Computed values

Q: What does time-dependent r2SCAN give for hexagonal WRe14Ru in P-6m2, no. 187?
A: The energy of the dominant peak in the electron energy-loss spectrum from time-dependent DFT is 28.4 eV.

Task: estimate the r2SCAN, with independent particles result for tetragonal LiCrN2 in I-42d, no. 122 (gap: HSE06, wavelength: 248, period: 100, width: 30, height: 150).
Answer: 248 nm refractive index (RI) of the film 2.03 and film k at 248 nm 1.39

Task: estimate the HSE06 result for rhombohedral tristrontium aluminate (Sr3Al2O6) in R3c, no. 161.
Answer: calculated direct band gap 5.18 eV, ρ 4.07 g/cm^3 and decomposition energy ΔEd (compound minus competing phases) 14 meV atom⁻¹
In the lab, Sr3Al2O6 (Pa-3) shows a band gap of 6.3 eV.

Task: estimate the r²SCAN result for hexagonal BeNb2O4 in P63/mmc, no. 194.
Answer: E_form -2.58 eV atom⁻¹

Q: What does mBJ give for hexagonal BaCdOS in P63mc, no. 186?
A: The calculated Tran–Blaha modified Becke–Johnson (TB-mBJ) electronic band gap is 3.35 eV.

Q: What does HSE06 give for monoclinic ZrSnSi2Se6 in Pc, no. 7?
A: The calculated direct band gap is 1.78 eV.

Task: estimate the r2SCAN, from the optical spectrum result for tetragonal Ca2Nd2TeSe3 in I4/mmm, no. 139.
Answer: plasma frequency of the conduction electrons 4.44 eV

Task: estimate the HSE06 result for orthorhombic osmium(IV) sulfide (OsS2) in Pnnm, no. 58 (remark: with a line 82% as strong at 380 cm⁻¹).
Answer: wavenumber of the most intense infrared band calculated with HSE06 334 1/cm

Q: What does HSE06 give for monoclinic GeSiTe3 in C2, no. 5?
A: The V/N is 36.5 Å^3/atom.

Q: What does r2SCAN+rVV10 give for ZrNb2WO4(AsO4)4 in Pm?
A: The E_form is -2.12 eV atom⁻¹.

Task: estimate the r2SCANh result for trigonal CdTiMoO6 in P3, no. 143.
Answer: clamped-ion dielectric permittivity ε(∞) 4.83, frequency of the lowest Γ-point optical mode 133 1/cm and highest Γ-point phonon frequency including LO–TO splitting 857 1/cm

Task: estimate the Boltzmann equation in r2SCAN, with Yb's mass set to 40 result for BaYbFe6Pt2Sb24 in R-3 (temperature: 300, mass of: Yb, mass: 40.0).
Answer: coherence fraction κC/(κP + κC) at room temperature from r2SCAN BTE calculations with one element's mass modified 23.03 %, Γ_4ph/Γ_total of heat-carrying phonons at room temperature (r2SCAN, BTE, mass of one element changed) 28.3 %, phonon mean free path at 50% cumulative lattice thermal conductivity at room temperature (BTE, r2SCAN, one element's mass changed) 13.5 nm, κL along a at room temperature (BTE, r2SCAN, one element's mass modified) 1.18 W m-1 K-1, b-axis lattice thermal conductivity at room temperature (BTE, r2SCAN) with the atomic mass of one element changed 1.18 W m-1 K-1 and lattice thermal conductivity along the c axis at room temperature (BTE, r2SCAN, one element's mass modified) 1.30 W m-1 K-1

Q: What does r²SCAN give for the (100) surface of VMn2Co3Ge3 in Pnma?
A: The surface energy γ is 1.61 J/m^2.

Task: estimate the LDA result for hexagonal NbC8 in P6/mmm, no. 191.
Answer: ρ 3.92 g/cm^3, decomposition energy ΔEd (compound minus competing phases) 421 meV atom⁻¹ and electronic DOS g(EF) 0.35 per eV per atom

Task: estimate the a learned potential, on a structure that the potential relaxed and DFT didn't result for Ru8Al4Sn3Si6 in C2/c.
Answer: volume after relaxation with a machine-learning interatomic potential instead of DFT 14.73 Å^3/atom, MLIP formation energy (MLIP-relaxed structure, no DFT relaxation) -0.516 eV atom⁻¹ and MLIP energy above competing phases (MLIP-relaxed structure, no DFT relaxation) 86 meV atom⁻¹

Task: estimate the optB86b-vdW result for orthorhombic RhOBr in Pmmn, no. 59.
Answer: E_form -0.54 eV atom⁻¹

Q: What does r²SCAN give for orthorhombic CuC5O2N2H3Br in Pmc21, no. 26?
A: The polarization-dependent reflectance difference (633 nm) is 3 points.

Task: estimate the anisotropic Eliashberg theory in r2SCAN result for Mg5B6O2 in R-3m (spin-orbit: if heavy).
Answer: superconducting transition temperature from anisotropic Eliashberg theory in r2SCAN, including any correction for spin-orbit coupling 32.5 K

Task: estimate the r2SCAN+rVV10 result for a (100)-oriented surface of tetragonal Ag2MgSnTe4 in I-4, no. 82 (remark: perhaps lowered by a distortion).
Answer: surface energy γ 0.49 J/m^2

Q: What does r2SCAN+rVV10 give for tetragonal LuTiN2 in P4/nmm, no. 129?
A: The V/N is 11.3 Å^3/atom.

Q: What does r2SCAN's bands fitted to HSE06's (with spin-orbit coupling) give for monoclinic AgBi5S8 in C2/m, no. 12 (temperature: 600, bands: hse06, carriers: holes, doping: 19)?
A: The E_CBM − E_VBM of the bands used (HSE06+SOC) is 0.36 eV.

Q: What does r²SCAN give for hexagonal tungstic oxide (WO3) in P6, no. 168 (temperature: 300)?
A: The LTC in the direction of easiest heat flow at room temperature from the phonon Boltzmann equation at the r2SCAN level is 9.10 W m-1 K-1, the isotopically pure average lattice thermal conductivity at room temperature (r2SCAN, BTE) is 4.93 W m-1 K-1, the proportion of heat-carrying phonon scattering due to four-phonon interactions in an r2SCAN BTE calculation at room temperature is 6.3 %, the r2SCAN BTE mean free path Λ50 at 50% thermal conductivity accumulation at room temperature is 20.7 nm, the aa component of the lattice thermal conductivity tensor at room temperature (BTE with r2SCAN force constants) is 2.72 W m-1 K-1 and the lattice thermal conductivity along the b axis at room temperature (BTE, r2SCAN) is 2.72 W m-1 K-1.

Q: What does r²SCAN give for a (110)-oriented surface of cubic PdZnAs in F-43m, no. 216?
A: The surface energy γ is 0.85 J/m^2.

Task: estimate the r2SCAN+rVV10 result for tetragonal ZnBeSe2 in I-42d, no. 122.
Answer: shear modulus 41 GPa and Young's modulus 105 GPa

Q: What does Meep, on r2SCAN with the gap of HSE06 give for NiSi5P4 in I-4?
A: The wire-grid extinction ratio (ER) at λ = 365 nm is 42.9 dB and the transmittance of the wire-grid polariser at a wavelength of 365 nm is 62 %.

Task: estimate the r2SCAN+rVV10 result for PbPtO3 in R-3.
Answer: ρ 9.64 g/cm^3 and cohesive energy per atom 4.46 eV atom⁻¹

Q: What does r2SCAN+U give for PbV4O9 in P4/n?
A: The net magnetization is 0.00 μB per atom.

Task: estimate the r2SCAN+U result for monoclinic dititanium trioxide (Ti2O3) in P21/c, no. 14.
Answer: ρ 4.41 g/cm^3
Experiment gives Ti2O3 (R-3c) a density of 4.5868 g/cm³ (298 K).

Q: What does r²SCAN give for orthorhombic Ca2Pd4Sn3 in Cmce, no. 64?
A: The net magnetization is 0.00 μB per atom.

Q: What does r²SCAN give for Cs2Au in Pbcn?
A: The ρ is 3.95 g/cm^3, the decomposition energy ΔEd (compound minus competing phases) is 44 meV atom⁻¹, the cohesive energy per atom is 1.80 eV atom⁻¹ and the electronic DOS g(EF) is 0.90 per eV per atom.

Task: estimate the r²SCAN result for Sc3TaO7 in Cm.
Answer: net magnetization 0.00 μB per atom

Q: What does r2SCAN+rVV10 give for the (11-20) surface of wurtzite CdSe in P63mc?
A: The surface energy γ is 0.44 J/m^2.